Compound & Symmetry & Theory & Remark & Result \\
\hline
PdCr₂O₆ & Pnnm, No. 58 & r2SCAN & - & largest atomic moment 1.66 μB; magnetisation 0.00 T; lead of parallel spins over the best other order -15 meV per magnetic atom \\
Gd₂CuO₄ & I4/mmm, No. 139 & r2SCAN+U & - & largest atomic moment 6.85 μB; magnetisation 0.00 T; lead of parallel spins over the best other order -59 meV per magnetic atom \\
ZrFe₃Ge₂ & P6₃/mmc, No. 194 & r2SCAN & - & largest atomic moment 2.82 μB; magnetisation 0.00 T; size of the spin polarisation at Fermi level 0.00 %; lead of parallel spins over the best other order -51 meV per magnetic atom \\
RbFeP₂O₇ & P2₁/c, No. 14 & r2SCAN+U & - & largest atomic moment 4.07 μB; magnetisation 0.00 T; lead of parallel spins over the best other order -13 meV per magnetic atom \\
olivine-type Mn2SiS4 & Pnma & r2SCAN & - & largest atomic moment 4.34 μB; magnetisation 0.00 T; lead of parallel spins over the best other order -64 meV per magnetic atom \\
TiTa₂O₆ & P4₂/mnm, No. 136 & r2SCAN & - & largest atomic moment 0.90 μB; magnetisation 0.00 T; size of the spin polarisation at Fermi level 0.00 %; lead of parallel spins over the best other order -36 meV per magnetic atom \\
NaFeTi₃O₈ & Cm, No. 8 & r2SCAN+U & - & largest atomic moment 3.88 μB; magnetisation 0.00 T; lead of parallel spins over the best other order -94 meV per magnetic atom \\
MnNbF₆ & Fm-3m, No. 225 & r2SCAN+U & - & largest atomic moment 4.24 μB; magnetisation 0.00 T; lead of parallel spins over the best other order -10 meV per magnetic atom \\
Ba₅Y₈Mn₄O₂₁ & I4/m, No. 87 & r2SCAN & - & largest atomic moment 3.86 μB; magnetisation 0.00 T; lead of parallel spins over the best other order -8 meV per magnetic atom \\
Na₂Ti₃Cl₈ & R3m, No. 160 & r2SCAN+rVV10 & the magnetic order is undecided & largest atomic moment 1.27 μB; magnetisation 0.08 T; lead of parallel spins over the best other order -44 meV per magnetic atom \\
Mg₃IrO₆ & R-3, No. 148 & r2SCAN & - & largest atomic moment 1.18 μB; magnetisation 0.00 T; lead of parallel spins over the best other order -60 meV per magnetic atom \\
CrTa₂S₆ & P-31m, No. 162 & r2SCAN & - & largest atomic moment 3.07 μB; magnetisation 0.27 T; size of the spin polarisation at Fermi level 100 %; lead of parallel spins over the best other order 36 meV per magnetic atom \\